First-principles data

ordered Hf$_{0.5}$Ti$_{0.5}$Se$_{2}$ in P2/m, under an applied pressure of 4 GPa; rVV10; volume 22.2 Å³ per atom